DFT results

compound; symmetry; theory; remark; result
Y3Ru4Al12; P6_3/mmc; r²SCAN; -; "second-order elastic constant C11 248 GPa; second-order elastic constant C12 90.8 GPa; second-order elastic constant C13 61.0 GPa; second-order elastic constant C33 256 GPa; second-order elastic constant C44 74.7 GPa"
VNi6Zn; P4/mmm; r²SCAN; -; "second-order elastic constant C11 299 GPa; second-order elastic constant C12 174 GPa; second-order elastic constant C13 180 GPa; second-order elastic constant C33 289 GPa; second-order elastic constant C44 143 GPa; second-order elastic constant C66 142 GPa"
Sc2CoZn3; R-3m; r²SCAN; -; "second-order elastic constant C11 179 GPa; second-order elastic constant C12 76.2 GPa; second-order elastic constant C13 51.2 GPa; second-order elastic constant C33 187 GPa; second-order elastic constant C44 62.9 GPa; second-order elastic constant C14 9.9 GPa"
Ni8Rh2Zn; C2/m; r²SCAN; -; "second-order elastic constant C11 356 GPa; second-order elastic constant C12 171 GPa; second-order elastic constant C13 109 GPa; second-order elastic constant C22 289 GPa; second-order elastic constant C23 170 GPa; second-order elastic constant C33 353 GPa"
HgGeSe; Pmn2_1; r2SCAN+rVV10; elastically unstable; "second-order elastic constant C11 46.6 GPa; second-order elastic constant C12 18.6 GPa; second-order elastic constant C13 19.2 GPa; second-order elastic constant C22 27.9 GPa; second-order elastic constant C23 16.0 GPa; second-order elastic constant C33 44.7 GPa"
Ca2Ir4ZnGa3; P-4m2; r²SCAN; -; "second-order elastic constant C11 170 GPa; second-order elastic constant C12 83.8 GPa; second-order elastic constant C13 129 GPa; second-order elastic constant C33 178 GPa; second-order elastic constant C44 33.7 GPa; second-order elastic constant C66 44.5 GPa"
SrAlSi5O2N7; P1; r²SCAN; -; "second-order elastic constant C24 -0.1 GPa; second-order elastic constant C25 -3.7 GPa; second-order elastic constant C26 -9.2 GPa; second-order elastic constant C34 24.9 GPa; second-order elastic constant C35 -11.3 GPa; second-order elastic constant C36 0.3 GPa"
Ca4Zn2Ga; R-3m; r²SCAN; -; "second-order elastic constant C11 55.3 GPa; second-order elastic constant C12 21.5 GPa; second-order elastic constant C13 13.2 GPa; second-order elastic constant C33 55.7 GPa; second-order elastic constant C44 16.5 GPa; second-order elastic constant C14 -2.1 GPa"